ordered MoTe₁.₇₅Se₀.₂₅ in Cm, (100) biaxial strain, ε∥ = -3.6%, ε⊥ = 0 by LDA (remark: doubtful) => hole mass (harmonic mean over directions) 0.810 m_e
La₂LuAlO₆ in I4/m by GGA-PBEsol (remark: doubtful) => hole mass (harmonic mean over directions) 1.215 m_e
C₄H₈Cl₂N₈Zn in P2₁/c by rVV10 => hole mass (harmonic mean over directions) 5.948 m_e
SnGe₂SiO₈ in Cmmm by GGA-PBEsol => hole mass (harmonic mean over directions) 1.380 m_e, shear modulus (Hill average) 130.2 GPa, Young's modulus (Hill average) 328.5 GPa, Poisson's ratio (Hill average) 0.261, longitudinal speed of sound in a polycrystal 8.190 km/s
SnSeO in P3₁, biaxially strained by +1% in the (0001) plane by mBJ => hole mass (harmonic mean over directions) 1.823 m_e
Ga₂InPAs₂ in Imm2 by rSCAN => hole mass (harmonic mean over directions) 0.137 m_e
Zn₂AsN₃ in Cmc2₁ by r²SCAN => hole mass (harmonic mean over directions) 0.931 m_e
SrCu₂O₂ in I4₁/amd by r²SCAN => hole mass (harmonic mean over directions) 0.783 m_e
Sr2UP2O10 in C2/m by r²SCAN => hole mass (harmonic mean over directions) 3.037 m_e
C4H7BrINTe2 in Cc, at 6 GPa by r²SCAN => hole mass (harmonic mean over directions) 1.677 m_e
ZnGaAlS₄ in I4̄, under an applied pressure of 0.5 GPa by r²SCAN => hole mass (harmonic mean over directions) 0.556 m_e
Ag₃CuSe₂ in R3̄m by r²SCAN => hole mass (harmonic mean over directions) 0.708 m_e, energy relative to the R32 structure 118.5 meV/atom